First-principles data

intermediate in the gas-phase ligand-exchange reaction MoBr4 + AlI3 → MoBr3I + AlBrI2, S = 1, with both the original and the newly formed bonds / ωB97X-D3(BJ) / aluminum–bromine distance for the bond that the reaction forms: 2.34 Å / Al-Br MBO (bond formed on reaction): 0.80